Calculated properties

Task: estimate the DFT-r2SCAN result for Ti at the coincidence interface of Ir(111) with N-terminated TiN(111) (most stable site, one solute atom per 1.02 nm², matched at 16:13 surface cells, rotated by 13.9°, TiN strained by 0.8% and 0.8%) (remark: an idealized interface, with no sites tried inside the TiN).
Answer: d$_{min}$(Ti-N) at the Ti solute 2.06 Å, d$_{min}$(Ti-Ir) at the Ti solute 2.58 Å, QTAIM charge of the Ti solute 1.73 e and Voronoi volume of the Ti solute 13.3 Å3